Simulation summary

Ru(0001), with a full layer of H in fcc hollows, In atom (bonded to 3 Cl, and to Ru of the surface) of intact adsorbed InCl3, coverage 0.99 per nm²
functional: RPBE ΔSCF on r2SCAN+rVV10 geometries
remark: its lab check passed, but had no case like this; its calibration, in a metal, may not carry over
In 3d5/2 core-level binding energy (CLBE, Fermi-level reference, aligned to one measured peak): 444.04 eV

splitting of surface-bound CH3CH2I into surface-bound CH2CH2I and H on the iridium (111) surface already carrying 1.9 cyclopentadienyl ligands per square nanometer, 1.61 nm² cell
functional: rev-vdW-DF2
remark: this method missed its lab check on clean surfaces' barriers; the layer has a lower arrangement that the search missed; further bonds break past the saddle
activation energy from the adsorbed reactant: 0.27 eV
transition-state energy relative to the separately adsorbed products: 0.44 eV